First-principles data

With r2SCAN+rVV10//rev-vdW-DF2, we obtain for cyclo[C(CHCH3)CHCHCHCH]_ads → cyclo[C(CCH3)CHCHCHCH]_ads + H_ads at the Co/Si-terminated CoSi2(110) surface (remark: not checked against measurements; the surface itself rearranges) a reaction energy with each species adsorbed separately of -0.06 eV.
Calculations on the Zn interstitial (Zn_i) in monoclinic Ga2O3 (+2 charge state, 1 × 10²⁰ defects per cm³, at 300 K within the relaxation time approximation, excluding scattering by free carriers) with r2SCAN + T-matrix and Boltzmann transport (remark: this method missed its lab check on dopants that give free carriers; the defect's scattering is probably a little low) yield a frequency at which the cumulative κL reaches 50% of its total of 1.8 THz and a mean free path below which phonons carry 50% of the heat of 88 nm.
Calculations on an Ag(001) top electrode / P4mm PbTiO3(001) / SrO-terminated SrRuO3(001) bottom electrode stack under short-circuit conditions (TiO2-ended film 17 cation planes thick, cubic perovskite SrRuO3 and fcc Ag in-plane matched to the film, abrupt single-domain, polarization pointing down, plane numbering increasing along P) with r2SCAN+rVV10 (remark: not checked against measurements; the top electrode is strained by up to 5.0%) yield an out-of-plane polar displacement of cations relative to anions in cation layer 13 of 0.25 angstrom, an out-of-plane polar displacement of cations relative to anions in cation layer 14 of 0.31 angstrom, an out-of-plane polar displacement of cations relative to anions in cation layer 15 of 0.23 angstrom, an out-of-plane polar displacement of cations relative to anions in cation layer 16 of 0.28 angstrom and an out-of-plane polar displacement of cations relative to anions in cation layer 17 of 0.18 angstrom.
With r²SCAN, we obtain for N on O's site next to Zn on In's site in bixbyite In2O3 [Ia-3] (charge +4, C1 symmetry, local vibrational mode: the 3rd highest of 4 found about its light atoms) (remark: its lab check passed, but had no case like this; the defect has a further local mode, which wasn't calculated) a harmonic wavenumber ν̃ of 803 cm⁻¹ and a localised-mode wavenumber in the harmonic approximation for ¹⁵N rather than ¹⁴N on the defect's N site of 797 cm⁻¹.
With HSE06//r2SCAN+rVV10, we obtain for the reaction OH(surface) + HBr(g) → Br(surface) + H2O(g) on hydroxylated rutile SnO2(110), with 4.7 terminal OH and 4.7 bridging OH per nm², after replacing 4.7 OH per nm² by Br (1.29 nm² cell) (remark: not checked against measurements; sensitive to the slab's thickness) a mean reaction energy between zero coverage and this coverage of -0.27 eV and a mean ΔE_rxn from 2.3 nm⁻² up to this coverage of -0.12 eV.
With rev-vdW-DF2, we obtain for one zirconium atom incorporated on the niobium sublattice of NbSi2 at 1.2 Å below the silicon-terminated (10-12) face (remark: this method missed its lab check on pure metals) a reaction energy ΔE for host + Zr(s) → Zr-substituted host + Nb(s) of -0.32 eV and a seg. energy (ref. like site at depth 4.1 Å, negative favors this site) of -0.45 eV.
With r2SCAN+rVV10 on r2SCAN geometries, we obtain for the recoil ejection of SiCl from the surface of Si(110) surface capped with one H per outermost atom and then modified by adding HCl at an areal density of 0.8 nm⁻² (center-of-mass impulse on SiCl along the outward normal, with its Si atom 2.59 Å below the highest atom and 3 Si-Si bonds to the substrate, cell area 1.25 nm², T = 0 K) (remark: the same calculation in r2SCAN missed its lab check on differences between elements' cohesive energies) an energy cost of removing a neutral SiCl group with both fragment and surface held rigid of 6.90 eV.
With GGA-PBEsol, we obtain for a 5-atom Re cluster on Ti(0001) (lowest form found, unreacted with the surface) (remark: the same calculation in r2SCAN+rVV10 missed its lab check; includes a change of the slab's own moment; the program warned about an electronic state; the slab's magnetism may be an artefact) an energy released per atom when isolated adatoms aggregate into the cluster (positive if exothermic) of 0.39 eV and an energy cost of splitting off one atom as an isolated adatom of 0.65 eV.